Q: What does DFT (PBEsol) give for Mo2O3 in R-3c (+1.5% uniaxial strain along [11-20])?
A: The lowest zone-center optical phonon frequency (negative if imaginary) is 241.8 1/cm.

Q: What does PET-MAD-S 1.6 (machine-learned potential) give for HgSn2Pb2Se5 in Cm, no. 8?
A: The lowest zone-center optical phonon frequency (negative if imaginary) is 22.68 1/cm.

Q: What does MACE-MPA-0 (machine-learned potential) give for NiNb2 in I4/mcm, no. 140 ((100) in-plane biaxial strain of +2.4%, no out-of-plane cell relaxation) (remark: without LO-TO splitting)?
A: The highest optical phonon frequency at Γ is 214 1/cm.

Task: estimate the DFT (PBEsol) result for AlCuBe2Te4 in I-42m, no. 121.
Answer: lowest zone-center optical phonon frequency (negative if imaginary) 74.84 1/cm, orientationally averaged electronic relative permittivity εr,∞ 8.671, direction-averaged n(0) 2.945 and signed birefringence (nε − nω) 0.008

Task: estimate the DFT (PBEsol) result for Al2CuW in P4/mmm, no. 123.
Answer: elastic Debye temperature θD 397.8 K

Q: What does DFT (PBEsol) give for HgLiCsSe2 in I-4m2, no. 119?
A: The enthalpy of formation is -0.9 eV atom⁻¹.

Task: estimate the PET-OMat-S (machine-learned potential) result for YAsTe in P4/nmm, no. 129.
Answer: cell volume per atom 25 Å³ per atom

Task: estimate the BEEF-vdW result for ZnLaMg in P-62m, no. 189.
Answer: calculated band gap 0.0 eV